First-principles data

When a neutral Ge vacancy (VGe) (site 1 of 3) in SnGe<sub>5</sub>Te<sub>6</sub> (space group Pm) (24-atom cell, chemical potentials of the pure elements) is calculated with SevenNet-l3i5 (machine-learned potential), the defect formation enthalpy ΔH<sub>f</sub> is 0.27 eV.

When Ba2CoN2 (space group I4/mmm) is calculated with DFT-r2SCAN, the near-Fermi-level density of states (DOS, window half-width ≈ 0.2 eV) is 0.195 states/eV per atom, the spin polarization ratio near the Fermi energy is 72.29 % and the largest on-site spin moment is 2.137 Bohr magnetons.

We ran DFT-HSE06 on the (100) surface of Zr<sub>2</sub>MoN<sub>3</sub> (space group C2/m) (17.1 Å thick) and found that its vacuum work function is 3.68 eV.

We ran DFT-HSE06 on the (001) surface of LaRhIn<sub>2</sub> (space group Cmcm) (7.9 Å thick) and found that its vacuum work function is 3.78 eV.

We ran DFT-r2SCAN on As substituting for Te in Li2PdTeO6 (space group R3) (1 in 4) and found that its net μ<sub>spin</sub> per cell is 1 Bohr magnetons and its largest on-site spin moment is 0.092 Bohr magnetons.

When the (0001) surface of Ta<sub>3</sub>Te<sub>4</sub> (space group P6<sub>3</sub>/m) (7.1 Å thick) is calculated with DFT-PBEsol, the near-Fermi-level density of states (DOS, window half-width ≈ 0.2 eV) is 0.570 states/eV per atom.

We ran PBEsol+DMFT on Ru on the Fe site (RuFe) in Mn<sub>3</sub>FeSi<sub>4</sub> (space group R3) (on 1 of 4 sublattice sites) and found that its largest long-lived d-shell local moment in the paramagnetic state is 0.665 Bohr magnetons and its largest equal-time local magnetic moment of any d shell is 1.953 Bohr magnetons.

We ran DD-r²SCANH on As substituting for S (site 2 of 3) in Sr2ZnS3 (space group Pnma) (1 in 24) and found that its theoretical occupied-unoccupied gap is 1.791 eV, its net μ<sub>spin</sub> per cell is 1 Bohr magnetons and its largest on-site spin moment is 0.406 Bohr magnetons.